Calculated properties

Crystal; Symmetry; Case; Theory; Mean binding energy of N in the voids [eV]; Swelling on filling with N [%]; Energy above rivals once filled with N [meV per atom]; Size of the change of volume for each N atom added [Å³]
D8₈ Mn₅Si₃; -; element: N; DFT-r2SCAN; -0.08; 2.5; 189; 2.6
orthorhombic LuMn₄Si₃; Cmcm; element: N; DFT-r2SCAN; 1.83; 3.6; 161; 4